Calculated properties

compound & system & functional & remark & result \\
\hline
*SiH(CH$_{3}$)$_{3}$ → *Si(CH$_{3}$)$_{3}$ + *H on CH$_{3}$*-precovered Ru(0001), 5.9 CH$_{3}$* nm⁻² & 1.02 nm² cell & rev-vdW-DF2 & this method missed its lab check on clean surfaces' barriers; any barrier to entering the layer is left out & TS energy vs. gas-phase reactant -0.26 eV \\
the reaction Mo((CH3)3CN)2Cl2* → Mo((CH3)3CN)Cl2* + (CH3)3CN* on Mo(110) precovered with 6.8 Cl per nm² & 1.75 nm² cell & optB88-vdW//rev-vdW-DF2 & the same calculation in rev-vdW-DF2 missed its lab check on clean surfaces' barriers & TS energy vs. gas-phase reactant -1.26 eV; change in apparent activation energy relative to the clean surface, both measured from the gas phase 3.82 eV \\
N$_{2}$H$_{4}$* decomposition to NH$_{2}$NH* + H* over Ir(211) in the presence of coadsorbed ethylcyclopentadienyl (EtCp) at 1.6 nm⁻² & 1.82 nm² cell & optB88-vdW//rev-vdW-DF2 & the same calculation in rev-vdW-DF2 missed its lab check on clean surfaces' barriers; any barrier to entering the layer is left out & TS energy vs. gas-phase reactant -0.98 eV \\
reaction Rh(hfac)(CO)$_{2}$* → Rh(hfac)(CO)* + CO* on Rh(111) precovered with 10.2 Si per nm² & 1.57 nm² cell, hfac: hexafluoroacetylacetonate & RPBE//rev-vdW-DF2 & the barrier may be too high, as the path starts above the reactants' lowest state & TS energy vs. gas-phase reactant -0.32 eV \\